Simulation summary

Crystal & System & Functional & Remark & Barrier to hop into a neighbouring Ru vacancy [eV] & Activation energy of the vacancy hop relative to Ru's own (barrier difference less binding) [eV] \\
\hline
Au on Ru's site in amorphous Ru37Ta37N26 & mean over sites & r2SCAN & not checked against measurements; a learned potential made the glass; only 1 site gave a value; sites were chosen for an easy hop of the host's atom & 0.16 & -0.84 \\